Calculated properties

crystal & symmetry & theory & energy of formation [eV/atom] \\
\hline
Sr5Pd2Ag & I4/mcm & DFT (r2SCAN) & -0.41 \\
TaFeNiIr & Pmmm, orthorhombic & DFT (r2SCAN) & -0.37 \\
Tl₅PS₄Br₂ & Amm2, orthorhombic & r2SCAN+rVV10 & -0.61 \\
TlFeAlF₆ & C2, monoclinic & r2SCAN+U & -3.00 \\
Ba₂ZrTaO₆ & Fm3̄m, cubic & DFT (r2SCAN) & -3.37 \\
clinopyroxene cobalt metagermanate & - & r2SCAN+U & -1.67 \\
MoPt12Ga3 & P4/mmm & DFT (r2SCAN) & -0.42 \\
Ti₅Ge₂Bi & I4/mcm, tetragonal & DFT (r2SCAN) & -0.54 \\